{"compound": "Ru11RhBa20O48", "space_group": "Pm", "method": "DFT (r2SCAN)", "Ba 5p electron count per atom (filled states)": 5.9, "mean energy of the filled barium 5p states measured from the Fermi level [eV]": -12.25, "Rh 4d electron count per atom (filled states)": 7.2, "mean energy of the filled rhodium 4d states measured from the Fermi level [eV]": -2.86, "Ru 4d electron count per atom (filled states)": 5.6, "mean energy of the filled ruthenium 4d states measured from the Fermi level [eV]": -4.79}